Calculated properties

When Hf$_3$Zr$_2$Sn$_2$ (C2/m) is calculated with DFT-r2SCAN, the plasma frequency ω$_p$ is 2.38 eV, the rms band velocity at the Fermi level is 2.62 ×10⁵ m/s, the interconnect figure of merit ρλ is 24.4 ×10⁻¹⁶ Ω m², the smallest intraband plasma frequency is 2.13 eV, the largest principal plasma frequency is 2.67 eV and the ρ$_{0λ}$ along the best axis is 19.7 ×10⁻¹⁶ Ω m².